We ran RPBE ΔSCF on r2SCAN+rVV10 geometries on an O atom (bonded to 4 Cu of the surface) of adsorbed atomic O on bare Cu(100) surface (surface coverage 0.99 nm⁻²) (remark: not checked against measurements) and found that its core-level O 1s binding-energy shift (relative to O bonded to 2 H in gaseous H2O, after adding the adsorbate-free surface's work function) is -6.16 eV. We ran r2SCAN+rVV10 on Ru_4/θ-TaN(0001) with 1 ML NH occupying the next N sites (most stable structure located, not reacted with the substrate) (remark: this method missed its lab check; a lower flat form between the capping groups may have been missed; the intact adatom is only metastable; rests on an intact structure that is metastable against reacting with the surface; the program warned about an electronic state; the slab's magnetism may be an artefact; a cluster changed between flat and heaped in this method; an idealized termination) and found that its binding energy per atom against isolated adatoms (positive if bound) is 1.01 eV. We ran RPBE//rev-vdW-DF2 on AlH(CH$_{3}$)$_{2}$ adsorbed on (110)-oriented, Al/Ir-terminated IrAl after prior adsorption of 7.8 CH$_{3}$ per nm² (supercell area of 1.02 nm²) (remark: the same calculation in rev-vdW-DF2 missed its lab check on clean surfaces; an adsorbed state may be short-lived) and found that its adsorption energy (negative if bound) is 0.18 eV. We ran HSE06-D3(BJ) on r2SCAN+rVV10 geometries on a bilayer of ZrSSe (S-Zr-Se from the bottom) in AbC AbC stacking (sites labeled bottom to top, uppercase for anions and lowercase for cations) (remark: not checked against measurements) and found that its electrostatic potential step (vacuum above minus below) is -96.1 mV. When one CO2 molecule in a-TiSi$_{2}$O$_{6}$ (deepest energy well in a single cell, centered 3.05 Å from the closest atom of the undisturbed matrix, with a closest O–O contact of 3.04 Å) is calculated with r2SCAN+rVV10 (remark: not checked against measurements; a learned potential made the glass; for the intact gas, which may also react with the glass), the solution energy (from the free gas, negative if bound) is -0.52 eV and the zero-point correction to the solution energy is 0.02 eV. We ran optB86b-vdW on r2SCAN geometries on the In$_\text{i}$ defect in tungsten mononitride (WN) (Pm$\bar{3}$m) (remark: not checked against measurements; it pushes an atom of W off its site) and found that its solution energy (against bulk In) is 4.25 eV. When SiH$_{3}$N(CH$_{3}$)$_{2}$(ads) → SiH$_{2}$N(CH$_{3}$)$_{2}$(ads) + H(ads) on NbSi$_{2}$(10$\bar{1}$2) (Si termination, Br precoverage 6.5 nm⁻²) (supercell area of 1.53 nm²) is calculated with harmonic transition-state theory on rev-vdW-DF2 (remark: this method missed its lab check on clean surfaces' barriers; the surface itself rearranges; the layer rearranges into a higher form than its reference, and a lower one may exist; getting through the layer probably has a higher barrier; may be too fast, as any rise to the separated fragments isn't counted), the log10 of the forward rate constant in s⁻¹ (200 °C) is 4.8, the log10 of the forward rate constant in s⁻¹ (300 °C) is 5.5, the log10 of the forward rate constant in s⁻¹ (400 °C) is 6.0 and the log10 of the reaction probability per collision from the gas (300 °C, if the layer doesn't block it) is -7.2. We ran PBE0-D3(BJ)/SMD//B3LYP-D4 on H$_{3}$PO$_{4}$-mediated hydrolytic scission of the Si–O bond in aqueous Si(OH)$_{3}$-OAl(OH)$_{2}$(H$_{2}$O) (a molecular model of aluminum silicate) (associative pathway, 3 additional explicit waters, etchant concentration 1 mol/L) (remark: this method missed its lab check; includes the metal's uptake of water; the metal may hold too few waters; forms with a further bridge, which can be much lower, were left out) and found that its Gibbs energy of the reactant complex relative to the separated reactants (25 °C) is -27.2 kJ/mol, its Gibbs energy of the first transition state relative to the separated reactants (Si-O forms and H transfer, 25 °C) is 42.7 kJ/mol, its Gibbs energy of the second intermediate relative to the separated reactants (adduct, 25 °C) is 28.5 kJ/mol and its Gibbs energy of the third transition state relative to the separated reactants (Si-O breaks, 25 °C) is 35.7 kJ/mol. When the (Ga$_\text{Al}$–V$_\text{Al}$) defect complex in aluminium nitride (AlN) (spin magnetic moments of 2 and 1 μB in charge states -1 and -2, respectively) is calculated with DD-r2SCAN (remark: from an extrapolated curve; such barriers missed their lab check, and real ones can be far lower), the classical capture barrier from the configuration-coordinate curves (hole capture at charge -2) is 1.87 eV. We ran PBEsol on HSE06 geometries on the (C$_\text{B}$–O$_\text{N}$) defect complex in c-boron nitride (charge -1, spin 1/2, about Cs symmetry, nucleus: C with 2 N at 1.43 Å and 1 B at 1.58 Å, part of the defect and with the most spin) and found that its isotropic ¹³C hyperfine coupling a is 257 MHz, its axial ¹³C hyperfine coupling b (A∥ = a + 2b) is 68.4 MHz and its net spin on the atom (in its Voronoi cell) is 0.587 electrons. We ran optB88-vdW//rev-vdW-DF2 on the reaction Hf(CH3O)(MeCp)2(NH2)* + H* → Hf(MeCp)2(NH2)* + CH3OH* on Hf/N-terminated HfN(100) (remark: the same calculation in rev-vdW-DF2 missed its lab check; the barrier may be too low, as DFT didn't follow the whole path; the barrier may be far too high, as the path may not begin at the reactant's lowest pose) and found that its activation barrier from the separately adsorbed reactants is 3.35 eV. When the etch step *NH + HI(g) → I (on 1 Ga) + *NH-H (HI splitting its H-I bond) on GaN(10-10), with one OH on each top Ga and one H on each top N (0.99 nm² cell) is calculated with r2SCAN+rVV10, the theoretical gap of the thin slab with its surface states (before the step) is 2.88 eV and the theoretical gap of the thin slab with its surface states (after the step, with any gaseous product gone) is 2.62 eV. We ran r2SCAN+rVV10 on HfO$_{2}$ in the antipolar orthorhombic phase, space group Pbca (No. 61) (epitaxially strained to the (101) plane of the polar phase at +3% biaxial strain, in its own lowest-energy orientation) and found that its mean Bader charge of Hf is 2.73 e and its mean Bader charge of O is -1.37 e. We ran rev-vdW-DF2 on SiH$_{2}$I adsorbed on (111)-oriented, Ni/Si-terminated NiSi after prior adsorption of 1.7 CH$_{2}$CHCH$_{2}$ per nm² (supercell area of 1.16 nm²) and found that its net Bader charge on the adsorbate is -0.16 e, its work function change on adsorption is 0.34 eV and its highest harmonic wavenumber of the adsorbate is 2135 cm-1. We ran HSE06 on r2SCAN geometries on an O atom (bonded to 3 In and 1 Zn; 3.63 Å from the defect) at an O vacancy (charge 0; the missing O was bonded to 2 In and 2 Zn; nearest metals In at 1.6 Å, Zn at 1.9 Å, In at 2.2 Å, Zn at 2.7 Å and In at 3.8 Å) in amorphous oxide of In and Zn in the atomic ratio 5:1 (remark: such values missed their lab check; a learned potential made the glass; it may ionize in a larger cell) and found that its quadrupole coupling C_Q of ¹⁷O is 1.57 MHz. When the reaction Mn* + Cl* + HBr(g) → MnBr* + HCl(g) at a top Mn atom (originally bonded to 5 Cl) on (10$\bar{1}$4) surface of MnCl$_{2}$ (1.58 nm² supercell) is calculated with RPBE//r2SCAN+rVV10 (remark: not checked against measurements), the reaction energy of the ligand's uptake is -0.06 eV.